ZnPt<sub>9</sub>V<sub>2</sub> in P4/mmm by r²SCAN+D3(BJ)-ATM -> DOS within ~0.4 eV of E<sub>F</sub> 0.770 states/eV per atom, DOS spin polarization near E<sub>F</sub> 37.88 %, largest on-site spin moment 1.327 μB